Simulation summary

r²SCAN+rVV10 predicts that Au5Se2 [P21/m] (no spin) has a crystallographic density Dx of 13.04 g/cm3, a cohesive energy of 3.48 eV/atom and a DOS at EF of 0.196 per eV per atom.
r²SCAN+rVV10 gives Bi1 F1 O6 P2 [P2_1/m, no. 11] a crystallographic density Dx of 4.60 g/cm3, a signed distance to the hull of all other phases (positive above) of 11 meV per atom and a cohesive energy of 5.02 eV/atom.
DFT-r2SCAN gives Li1 N4 Si3 [Cmc2_1, no. 36] a crystallographic density Dx of 2.91 g/cm3, a signed distance to the hull of all other phases (positive above) of 58 meV per atom and a cohesive energy of 5.56 eV/atom.
DFT-r2SCAN predicts that Al2 Hf1 Nd1 [P6_3/mmc, no. 194] has a crystallographic density Dx of 7.15 g/cm3, a signed distance to the hull of all other phases (positive above) of 49 meV per atom and a DOS at EF of 0.75 per eV per atom.
r²SCAN+rVV10 predicts that C21 In10 [P-3, no. 147] (ISPIN = 1) has a crystallographic density Dx of 5.12 g/cm3, a cohesive energy of 6.05 eV/atom and a DOS at EF of 0.171 per eV per atom.
r²SCAN+rVV10 predicts that NiBTe3 [P-1] has a crystallographic density Dx of 6.60 g/cm3, a signed distance to the hull of all other phases (positive above) of 61 meV per atom, a cohesive energy of 3.83 eV/atom and a DOS at EF of 0.34 per eV per atom.
r²SCAN+rVV10 gives ScSbS3 [Pnma] a crystallographic density Dx of 4.06 g/cm3, a signed distance to the hull of all other phases (positive above) of 108 meV per atom and a cohesive energy of 4.41 eV/atom.
r²SCAN+rVV10 predicts that Mg2 Ni1 P2 [Cmcm, no. 63] has a crystallographic density Dx of 3.41 g/cm3, a signed distance to the hull of all other phases (positive above) of 154 meV per atom, a cohesive energy of 3.69 eV/atom and a DOS at EF of 0.19 per eV per atom.
r²SCAN+rVV10 predicts that Mo1 O6 Sb1 Sc1 [Cmmm, no. 65] has a crystallographic density Dx of 5.69 g/cm3, a signed distance to the hull of all other phases (positive above) of 74 meV per atom and a cohesive energy of 5.74 eV/atom.
r²SCAN+U+rVV10 predicts that Cl4 Fe2 O1 [C2/m, no. 12] has a crystallographic density Dx of 3.13 g/cm3 and a signed distance to the hull of all other phases (positive above) of 67 meV per atom.
r²SCAN+rVV10 gives S5 Ta2 [Pm, no. 6] a crystallographic density Dx of 6.32 g/cm3, a signed distance to the hull of all other phases (positive above) of 10 meV per atom, a cohesive energy of 5.64 eV/atom and a DOS at EF of 0.13 per eV per atom.
r²SCAN+rVV10 predicts that Ge1 O7 Ru1 Te1 [P2_1/c, no. 14] has a crystallographic density Dx of 6.66 g/cm3 and a cohesive energy of 4.62 eV/atom.
DFT-r2SCAN predicts that Sc2MoN4 [P21212] has a crystallographic density Dx of 5.07 g/cm3, a signed distance to the hull of all other phases (positive above) of 104 meV per atom and a cohesive energy of 6.03 eV/atom.
DFT-r2SCAN gives Fe2Co2B [P4/nmm] a crystallographic density Dx of 8.06 g/cm3, a signed distance to the hull of all other phases (positive above) of 229 meV per atom, a cohesive energy of 5.01 eV/atom and a DOS at EF of 0.44 per eV per atom.
r²SCAN+rVV10 gives As2 Cu4 P2 Ti1 [P3m1, no. 156] a crystallographic density Dx of 6.20 g/cm3, a signed distance to the hull of all other phases (positive above) of 27 meV per atom, a cohesive energy of 4.16 eV/atom and a DOS at EF of 0.28 per eV per atom.
r²SCAN+rVV10 gives As1 In2 N1 [P4_12_12, no. 92] a crystallographic density Dx of 6.10 g/cm3, a signed distance to the hull of all other phases (positive above) of 159 meV per atom, a cohesive energy of 3.38 eV/atom and a DOS at EF of 0.00 per eV per atom.
DFT-r2SCAN gives N3 Na1 Ti1 V1 [Pc, no. 7] a crystallographic density Dx of 4.34 g/cm3, a signed distance to the hull of all other phases (positive above) of 44 meV per atom and a cohesive energy of 5.37 eV/atom.
DFT-r2SCAN predicts that Hf1 N1 Sc2 [C2/m, no. 12] has a crystallographic density Dx of 6.74 g/cm3, a signed distance to the hull of all other phases (positive above) of 17 meV per atom, a cohesive energy of 5.89 eV/atom and a DOS at EF of 0.46 per eV per atom.
DFT-r2SCAN gives Ga2MoO5 [C2/m] a crystallographic density Dx of 5.67 g/cm3, a signed distance to the hull of all other phases (positive above) of 267 meV per atom, a cohesive energy of 5.02 eV/atom and a DOS at EF of 0.13 per eV per atom.
r²SCAN+rVV10 gives C1 O4 Ti1 [R-3m, no. 166] a crystallographic density Dx of 2.58 g/cm3, a signed distance to the hull of all other phases (positive above) of 177 meV per atom and a cohesive energy of 6.21 eV/atom.
DFT-r2SCAN predicts that SrLaCuN2 [Cmce] has a crystallographic density Dx of 5.89 g/cm3, a signed distance to the hull of all other phases (positive above) of -20 meV per atom and a cohesive energy of 4.80 eV/atom.
r²SCAN+rVV10 predicts that Au1 Bi1 Zn2 [P4/mmm, no. 123] has a crystallographic density Dx of 11.26 g/cm3, a signed distance to the hull of all other phases (positive above) of 43 meV per atom, a cohesive energy of 2.54 eV/atom and a DOS at EF of 0.31 per eV per atom.
DFT-r2SCAN predicts that C1 Cu2 Sc1 W1 [R-3m, no. 166] has a crystallographic density Dx of 9.46 g/cm3, a signed distance to the hull of all other phases (positive above) of 201 meV per atom, a cohesive energy of 5.58 eV/atom and a DOS at EF of 0.37 per eV per atom.
r²SCAN+rVV10 gives Ir1 O5 Ru1 [Cc, no. 9] a crystallographic density Dx of 8.47 g/cm3, a signed distance to the hull of all other phases (positive above) of 41 meV per atom, a cohesive energy of 5.01 eV/atom and a DOS at EF of 0.51 per eV per atom.